First-principles data

| crystal | symmetry | system | functional | remark | result |
|---|---|---|---|---|---|
| Si2CGe | #156 | (0001) biaxial strain, ε = +2.4% | PBEsol | - | in-plane ρλ product 19.73 10⁻¹⁶ Ω m²; ρ_0λ along c 66.50 10⁻¹⁶ Ω m²; E(ε) − E(0) 9.938 meV/atom; average in-plane normal stress (+ tensile, − compressive) 4.566 GPa |
| Sr2Au2ZnSi5 | Amm2 | -0.5% uniaxial strain along [100] | PBEsol | - | lowest optical phonon frequency at Γ (imaginary shown as negative) 68.50 cm^-1 |
| CoNiHg2 | #123 | - | HSE06 | - | average volume per atom 16.0 Å^3/atom |
| AlAsO4 | #4 | with the lattice vectors of AlPO4 | PBEsol | - | theoretical electronic band gap 4.21 eV |
| MgZn2O3 | #164 | - | r2SCAN | - | average volume per atom 9.6 Å^3/atom |
| Au2MgZnAs2 | #115 | - | GAM | doubtful: it relaxed to a cell whose proportions differ from the given one's by over 8% | lowest optical phonon frequency at Γ (imaginary shown as negative) -62.49 cm^-1 |
| TiSTe | #164 | (0001) biaxial strain, ε = -1.5% | rVV10 | - | density of states within about 0.2 eV of the Fermi energy 0.533 states/eV per atom; E(ε) − E(0) 3.900 meV/atom; average in-plane normal stress (+ tensile, − compressive) -1.845 GPa |
| MoCu4 | #139 | - | PBEsol | - | electrical resistivity at 300 K 7.6 micro-ohm cm |